DFT results

compound, system, method, remark, result
Al on Ga's site with added F near the interface of amorphous SiO2 on amorphous InGaZnO4 (model 2), 4.1 Å into the amorphous InGaZnO4 from interface 1, HISS, one site in one model; includes a wider rearrangement of the stack; not checked against measurements, "passivation reaction energy (negative if exothermic) exchanging atoms with F2 molecules (Fermi level at mid-gap of amorphous InGaZnO4) -1.45 eV; passivation reaction energy (negative if exothermic) from HF, releasing 1/2 H2 (Fermi level at mid-gap of amorphous InGaZnO4) 1.59 eV"
a-In–Ga–Zn–O with cation ratio In:Ga:Zn = 4:1:1, "Ga atom (bonded to 4 O; 3.80 Å from the defect) at an O vacancy (charge 0; the missing O was bonded to 3 In and 1 Zn; nearest metals In at 1.7 Å, In at 2.1 Å, Zn at 2.3 Å, In at 2.4 Å and Zn at 3.3 Å)", HSE06 on r2SCAN geometries, such values missed their lab check; a learned potential made the glass; it may ionize in a larger cell, quadrupole coupling C_Q of ⁷¹Ga -25.8 MHz
monoclinic (P21/c) HfO2 with W on 12.5% of the cation sites and compensating vacancies on 6.25% of the cation sites, "stress-free, one quasi-random Hf26W4O64 cell", r2SCAN+rVV10, not checked against measurements, mean optical permittivity 4.73
4H-SiC, "Y at the Si position (Y_Si), 4H, Si(k) site, q = -1, free-carrier scattering neglected, directionally averaged", PBEsol (partly with r2SCAN force constants) + T-matrix and Boltzmann transport, "the same calculation in r2SCAN missed its lab check on dopants that give free carriers; the defect's scattering is probably a little low; from a small supercell, whose images affect the defect strongly", threshold defect concentration (lowering the lattice thermal conductivity at 300 K by 10%) 1e+18 cm⁻³; threshold defect concentration (lowering the lattice thermal conductivity at 300 K by 50%) 3.7e+19 cm⁻³
the first transition state in the aqueous cleavage of the Al-N bond of Al(OH)2(H2O)-NHAl(OH)2(H2O) (a cluster model of AlN) by two HF, "3 further explicit waters, etchant at 1 mol/L, its parts already together, a path on which the metal first binds the new group; at this point: Al-F forms and H transfer", ωB97M-V/SMD//B3LYP-D4, -, Al-N Wiberg bond order (bond to the leaving group) 0.46; intrinsic atomic orbital charge on the central Al 1.53 e; intrinsic atomic orbital charge on the leaving N -1.06 e; Al-F Wiberg bond order (forming bond) 0.14
freestanding (112)-oriented tetragonal ZrO2 (P42/nmc) thin film with a thickness of 8 cation layers, "Miller indices referred to a 3.6 × 3.6 × 5.2 Å cell, NH substituted for O, 1 per 37 Å² surface cell on each side", one-shot HSE06 on r2SCAN+rVV10 orbitals and geometries, not checked against measurements, energy of the crystal that it was cut from relative to the bulk monoclinic (P21/c) phase 96.6 meV per cation
the bcc W(110) / 3.5 O atoms per nm² / bcc W(110) junction, "listed from the bottom up, close-packed rows parallel", r2SCAN meta-GGA, an idealized interface, net Bader charge per area of the O -4.3 e/nm²
a-In–Ga–Zn–O with cation ratio In:Ga:Zn = 2:1:1, "Zn atom (bonded to 4 O at 1.92 to 2.14 Å), defect-free, melt-quenched sample 4", HSE06 on r2SCAN geometries, such values missed their lab check; a learned potential made the glass, quadrupole coupling C_Q of ⁶⁷Zn 21.7 MHz